First-principles data

| Formula | Space group | System | Method | Lattice contribution to the c-axis thermal conductivity at 300 K from Boltzmann transport theory at the r2SCAN level [W/(m K)] |
|---|---|---|---|---|
| MgBe$_2$Te$_3$ | #36 | temperature: 300 | r²SCAN | 18.84 |
| SnV$_4$O$_{12}$ | #2 | temperature: 300 | r2SCAN+rVV10 | 2.25 |
| kesterite Cu$_2$BeSnS$_4$ | - | temperature: 300 | r2SCAN+rVV10 | 7.46 |
| Ag2MgSiTe4 | I-4, No. 82 | temperature: 300 | r²SCAN | 1.02 |